Computed values

Task: estimate the DFT-r2SCAN result for the 99Ru Mössbauer spectrum of Ba3Mn2RuO9 (R3m).
Answer: ruthenium isomer shift referenced to metallic ruthenium -0.26 mm/s, electric quadrupole interaction parameter eQV_zz for ruthenium 1.33 mm/s, principal EFG component Vzz at the Ru site 17.1 ×10²¹ V/m² and (Vxx − Vyy)/Vzz at the Ru site 0.28

Q: What does DFT-r2SCAN give for ruthenium-99 Mössbauer spectra of Y2Ru3Si (yttrium ruthenium silicide) (R-3m, No. 166)?
A: The ruthenium isomer shift referenced to metallic ruthenium is -0.09 mm/s, the electric quadrupole interaction parameter eQV_zz for ruthenium is -0.70 mm/s, the principal EFG component Vzz at the Ru site is -9.00 ×10²¹ V/m² and the (Vxx − Vyy)/Vzz at the Ru site is 0.77.

Task: estimate the DFT-r2SCAN result for the 99Ru Mössbauer spectrum of NiRuP (F-43m).
Answer: ruthenium isomer shift referenced to metallic ruthenium -0.38 mm/s and electric quadrupole interaction parameter eQV_zz for ruthenium 0.00 mm/s

Q: What does DFT-r2SCAN give for ruthenium-99 Mössbauer spectra of Sc2RuSi2 (scandium ruthenium silicide) (P4/mbm, No. 127)?
A: The ruthenium isomer shift referenced to metallic ruthenium is -0.29 mm/s, the electric quadrupole interaction parameter eQV_zz for ruthenium is 0.63 mm/s, the principal EFG component Vzz at the Ru site is 8.11 ×10²¹ V/m² and the (Vxx − Vyy)/Vzz at the Ru site is 0.00.